{"formula": "pristine TiN(100) compared to amorphous Si3N4 bearing NH2 (4.3 nm⁻²) and NH (4.3 nm⁻²)", "case": "initial uptake of (2,4-dimethylpentadienyl)(ethylcyclopentadienyl)ruthenium after the inhibitor butanethiol (100 Pa; a full layer wherever it stays), precursor at 10 Pa", "xc": "transition-state theory on rev-vdW-DF2//r²SCAN+rVV10 (no better than guessing on published processes)", "remark": "this method missed its lab check on sticking probabilities; first steps on ideal surfaces, not a film's selectivity; one patch of a glass that a learned potential made; the slab has a lower form; this approach missed its lab check on selectivity; uptake on Si3N4 may be too low; uptake on TiN(100) is rough", "log₁₀ of the uptake-rate ratio of TiN(100) to Si3N4 at 250 °C": -64.4, "log₁₀ of the uptake-rate ratio of TiN(100) to Si3N4 at 350 °C": -55.1}